- HfMo2S6, sheet: PBE density of states within about 0.4 eV of the Fermi level 0.453 states/eV per atom